formula	system	method	remark	total magnetic moment per cell [μB]	maximum local spin moment [μB]
hexagonal GaS	arsenic on the sulfur site (AsS), 1/16 substitution	PBE+D3(BJ)	doubtful: the moment doesn't fit the electron count, so bands are partly filled on this k-mesh	0.562	0.095